Calculated properties

According to DD-r²SCANH, Be2SiCN4 (space group I-42m) has a lowest direct band-to-band transition energy minus band gap in DD-r2SCANH of 0.00 eV. According to DD-r²SCANH, BeP2 (space group Pna21) has a lowest direct band-to-band transition energy minus band gap in DD-r2SCANH of 0.50 eV. According to DD-r²SCANH with spin-orbit coupling, GaHf2TaO8 (space group I-42m) has a lowest direct band-to-band transition energy minus band gap in DD-r2SCANH of 0.14 eV. At the DD-r²SCANH level, magnesium orthosilicate (space group Cmc2_1) shows a lowest direct band-to-band transition energy minus band gap in DD-r2SCANH of 0.00 eV.